Simulation summary

compound; system; theory; remark; calculated thin-slab band gap with surface states for the starting surface [eV]; E_HOMO (slab, vs. vacuum, before reaction) [eV]; lowest unoccupied orbital energy of the unreacted slab on the vacuum scale [eV]; calculated thin-slab band gap including surface states at the transition state [eV]; calculated gap between the highest occupied and lowest unoccupied levels of the reacted thin slab (surface states included, any gaseous product removed) [eV]; ε_HOMO of the product slab relative to the vacuum level after removal of any volatile product [eV]
α-cristobalite SiO2(101) with 4.9 single silanols per nm²; "reaction Al-O-H* + LaCp3 → Al-O-La(C5H5)2* + CpH (next cycle's ligand exchange; following O-H* + AlMe3 → O-AlMe2* + CH4 and then O-AlMe2* + H2O → O-AlMe(OH)* + CH4 and then O-AlMe(OH)* + H2O → O-Al(OH)2* + CH4; the grafted Al is bonded to one O and one OH of the surface), 1.63 nm² cell"; HSE06-D3(BJ)//r²SCAN+rVV10; "the reference surface relaxed to a lower form; the starting fragment isn't quite the equation's"; 7.18; -8.50; -1.32; 4.12; 4.52; -6.19